Computed values

Al₇O₃(PO₄)₅ (#1); r²SCAN; crystallographic density Dx: 2.48 g cm⁻³; E_hull (compound itself excluded from the hull): 40 meV atom⁻¹; crystal binding energy relative to isolated atoms: 5.95 eV atom⁻¹
PtS₂ (#166); DD-r2SCANH with spin-orbit coupling; minimum direct energy gap less the fundamental gap with the dielectric-dependent hybrid DD-r²SCANH: 0.21 eV
KPrMgCdS4 (P3m1); r²SCAN; average volume per atom: 26.3 Å3/atom
CaCu₂SnGeTe₄ (#160); HSE; calculated bandgap: 0.95 eV